formula; symmetry; system; theory; result
Mg2Au2Ag; P4/mbm, tetragonal; (100) surface, 11.2 Å film; PBEsol+D3(BJ); electronic density of states near the Fermi level (within about 0.2 eV) 0.358 states/eV per atom
BaGaAl; P3m1; -; N12; electronic density of states near the Fermi level (within about 0.4 eV) 0.722 states/eV per atom